Computed values

crystal	symmetry	method	enthalpy of formation [eV/atom]
CoV<sub>2</sub>B<sub>2</sub>H	P4/mbm, No. 127	DFT (r2SCAN)	-0.56
PdMnF<sub>6</sub>	R-3, No. 148	r²SCAN+U	-2.14
ordered Zr<sub>0.5</sub>Ti<sub>0.5</sub>	P-6m2, No. 187	DFT (r2SCAN)	0.10
Ni<sub>4</sub>KSe<sub>3</sub>	P4/mmm, No. 123	r²SCAN+rVV10	-0.41